DFT results

NbRu2Al (Fm-3m), Mo substituting for Nb, 1 in 8 / r²SCAN / density of states within about 0.4 eV of the Fermi level 0.224 states/eV per atom
Ba₂IrGa (R3m, no. 160) / r²SCAN / density of states within about 0.4 eV of the Fermi level 0.900 states/eV per atom
CaAu₇ (Fm-3m, no. 225), neutral Ca vacancy defect, 32-atom cell / PBEsol / density of states within about 0.4 eV of the Fermi level 0.350 states/eV per atom
Ca₂Ir₄Ga₃Al (P-4m2, no. 115), neutral Ga vacancy defect (4-fold site), 30-atom cell / r2SCAN+SOC / density of states within about 0.4 eV of the Fermi level 0.466 states/eV per atom
CaTcF₆ (Fm-3m, no. 225) / rev-vdW-DF2 (remark: doubtful: the average over energy may be far from the value at the Fermi level itself, and can even change the other way) / density of states within about 0.4 eV of the Fermi level 1.028 states/eV per atom
Au₂In₂BiSb (P-4m2, no. 115), neutral In vacancy defect (site 1 of 2), 24-atom cell / r²SCAN / density of states within about 0.4 eV of the Fermi level 0.399 states/eV per atom
Nb₄InGaB₂ (P-6m2, no. 187) / vdW-DF3-opt1 / density of states within about 0.4 eV of the Fermi level 0.343 states/eV per atom
Ba₂F₅ (Ibam, no. 72), Se replacing F (site 2 of 3), 1 in 20 / vdW-DF2 (remark: doubtful: the average over energy may be far from the value at the Fermi level itself, and can even change the other way) / density of states within about 0.4 eV of the Fermi level 0.101 states/eV per atom